Computed values

According to r2SCAN+rVV10, the reaction Si-CH3 + CH3OH → Si-OCH3 + CH4 of one molecule with one Si-CH3 bond in Si27C18O45H54 supercell representing low-k OSG (SiCOH) with 2 terminal methyls per 3 Si (at one 1.83 Å bond picked as typical, with the attacked Si bonded to 3 O and 1 C, and the leaving C to 3 H and 1 Si at angles of 109°, 111° and 112° to the bond) (remark: not checked against measurements; the glass is a bond-switching model) has an energy of the molecule beside the bond before it reacts (relative to the free gas and the empty glass) of -0.45 eV.

At the r2SCAN+rVV10 level, the reaction Si-Si + HCl → Si-Cl + H-Si of one molecule with one Si-Si bond in a-SiC:H with 42 at.% H (modeled as Si40C44H60) (at one 2.39 Å bond picked as typical, with the attacked Si bonded to 2 C and 2 Si, and the leaving Si to 1 H, 2 C and 1 Si at angles of 98°, 116° and 116° to the bond) (remark: not checked against measurements; the glass is a bond-switching model) shows an energy of the molecule beside the bond before it reacts (relative to the free gas and the empty glass) of 0.19 eV.